Computed values

When Zr4GaN2S (space group P-6m2) is calculated with PBEsol, the density of states within about 0.2 eV of the Fermi level is 0.385 states/eV per atom, the shear modulus (Hill average) is 92.25 GPa, the Young's modulus (Hill average) is 234.1 GPa, the elastic constant C11 is 267.4 GPa, the elastic constant C12 is 121.1 GPa and the elastic constant C13 is 116.2 GPa.
We ran r²SCAN on BaCa2Mg (space group Fm-3m) and found that its density of states within about 0.2 eV of the Fermi level is 0.643 states/eV per atom, its Drude plasma energy (mean over directions) is 2.344 eV and its resistivity times mean free path, ρλ (mean over directions) is 40.86 10⁻¹⁶ Ω m².
When BaPdSnSi2 (space group I4mm) is calculated with r²SCAN, the density of states within about 0.2 eV of the Fermi level is 0.348 states/eV per atom.
When TaSi (space group P-6m2) is calculated with TM, the density of states within about 0.2 eV of the Fermi level is 0.393 states/eV per atom and the mean Fermi velocity is 6.822 10⁵ m/s.
We ran HSE06 on Mg3Cu2Ag3 (space group P-62m) (fixed Mg3Pd2Ag3 cell) and found that its density of states within about 0.2 eV of the Fermi level is 0.264 states/eV per atom.
We ran HSE06 on VCrPt4 (space group Pmmm) and found that its density of states within about 0.2 eV of the Fermi level is 0.550 states/eV per atom and its spin polarisation near the Fermi level is 21.19 %.
We ran rev-vdW-DF2 on Zn7P (space group Fm-3m) (fixed Cu7P cell) and found that its density of states within about 0.2 eV of the Fermi level is 0.258 states/eV per atom.
We ran revTPSS on RuSn2 (space group I4/mcm) and found that its density of states within about 0.2 eV of the Fermi level is 0.637 states/eV per atom.
When PtGe2 (space group Pnnm) (on the lattice of PtSi2) is calculated with HSE06, the density of states within about 0.2 eV of the Fermi level is 0.272 states/eV per atom.
When W2RuNi (space group P4/mmm) is calculated with r²SCAN, the density of states within about 0.2 eV of the Fermi level is 0.521 states/eV per atom, the mean Fermi velocity is 5.309 10⁵ m/s, the Drude plasma energy (mean over directions) is 5.850 eV, the Drude plasma energy (in the basal plane) is 5.974 eV, the Drude plasma energy (along c) is 5.593 eV and the resistivity times mean free path, ρλ (mean over directions) is 9.291 10⁻¹⁶ Ω m².
We ran PBEsol on RhCuAl2 (space group P63mc) and found that its density of states within about 0.2 eV of the Fermi level is 0.381 states/eV per atom, its shear modulus (Hill average) is 57.38 GPa, its Young's modulus (Hill average) is 152.6 GPa, its elastic constant C11 is 249.5 GPa, its elastic constant C12 is 91.07 GPa and its elastic constant C13 is 110.7 GPa.
When TiTaNbMo3 (space group Cmm2) is calculated with HSE06, the density of states within about 0.2 eV of the Fermi level is 0.743 states/eV per atom.
We ran LDA+SOC on YCd2 (space group P6/mmm) and found that its density of states within about 0.2 eV of the Fermi level is 0.711 states/eV per atom and its mean Fermi velocity is 5.274 10⁵ m/s.
We ran r²SCAN+SOC on CuGePAs (space group R3m) and found that its density of states within about 0.2 eV of the Fermi level is 0.316 states/eV per atom and its mean Fermi velocity is 5.912 10⁵ m/s.
We ran r²SCAN+SOC on NiSn (space group P6/mmm) and found that its density of states within about 0.2 eV of the Fermi level is 0.606 states/eV per atom.
We ran r²SCAN on TiNbAl2 (space group P4/mmm) and found that its density of states within about 0.2 eV of the Fermi level is 0.559 states/eV per atom, its mean Fermi velocity is 5.032 10⁵ m/s, its Drude plasma energy (mean over directions) is 5.234 eV, its Drude plasma energy (in the basal plane) is 5.072 eV, its Drude plasma energy (along c) is 5.545 eV and its resistivity times mean free path, ρλ (mean over directions) is 10.59 10⁻¹⁶ Ω m².
We ran optB86b-vdW on NiCu3Al4 (space group P4/mmm) and found that its density of states within about 0.2 eV of the Fermi level is 0.239 states/eV per atom.
When Pt3S2Se2Te2 (space group P3m1) is calculated with rev-vdW-DF2, the density of states within about 0.2 eV of the Fermi level is 0.392 states/eV per atom.
We ran PBEsol on MgLu2IrO6 (space group R-3) and found that its density of states within about 0.2 eV of the Fermi level is 0.543 states/eV per atom, its spin polarisation near the Fermi level is -47.86 %, its shear modulus (Hill average) is 51.99 GPa, its Young's modulus (Hill average) is 136.4 GPa, its elastic constant C11 is 256.9 GPa and its elastic constant C12 is 126.3 GPa.
We ran PBEsol on CuAl3 (space group P2/c) and found that its density of states within about 0.2 eV of the Fermi level is 0.343 states/eV per atom.
We ran HSE06 on TiPdAl5 (space group P4/mmm) and found that its density of states within about 0.2 eV of the Fermi level is 0.337 states/eV per atom.
We ran LDA on TiW3N4 (space group P-6m2) and found that its density of states within about 0.2 eV of the Fermi level is 0.391 states/eV per atom.
We ran PBEsol on Mg2Cu6C (space group Fm-3m) (remark: doubtful) and found that its density of states within about 0.2 eV of the Fermi level is 0.335 states/eV per atom.
When Mg2PtSi (space group P63/mmc) (on the lattice of Mg2PtAl) is calculated with r²SCAN-L, the density of states within about 0.2 eV of the Fermi level is 0.246 states/eV per atom.
We ran LDA (VWN) on Ta2WTi (space group Fm-3m) and found that its density of states within about 0.2 eV of the Fermi level is 1.485 states/eV per atom and its mean Fermi velocity is 4.564 10⁵ m/s.
We ran HSE06 on HfZrGe2 (space group R-3m) and found that its density of states within about 0.2 eV of the Fermi level is 0.192 states/eV per atom and its mean Fermi velocity is 6.340 10⁵ m/s.
We ran HSE06 on Hf2RuCu (space group Fm-3m) (uniaxial strain ∥ [110]: +1.6%) and found that its density of states within about 0.2 eV of the Fermi level is 0.501 states/eV per atom, its mean Fermi velocity is 4.103 10⁵ m/s, its energy relative to the unstrained cell is 2.302 meV/atom and its uniaxial stress, positive in tension is 2.628 GPa.
We ran LDA on WCo2Ni (space group P4/mmm) (fixed TiCo2Ni cell) and found that its density of states within about 0.2 eV of the Fermi level is 0.653 states/eV per atom, its mean Fermi velocity is 2.334 10⁵ m/s and its largest spin moment on one atom is 0.000 μB.
We ran HISS+SOC on Ta2WV (space group P4/mmm) and found that its density of states within about 0.2 eV of the Fermi level is 0.940 states/eV per atom and its mean Fermi velocity is 4.693 10⁵ m/s.
When β1-Cu3Al (space group Fm-3m) (-1.5% uniaxial strain along [111]) is calculated with MS-PBEl, the density of states within about 0.2 eV of the Fermi level is 0.261 states/eV per atom, the mean Fermi velocity is 11.93 10⁵ m/s, the energy relative to the unstrained cell is 3.258 meV/atom and the uniaxial stress, positive in tension is -4.606 GPa.
When Nb3Ru (space group Fm-3m) (at 15 GPa) is calculated with HISS, the density of states within about 0.2 eV of the Fermi level is 0.434 states/eV per atom and the mean Fermi velocity is 6.652 10⁵ m/s.
When ZrTiC (space group Pmmn) is calculated with vdW-DF-cx, the density of states within about 0.2 eV of the Fermi level is 0.699 states/eV per atom.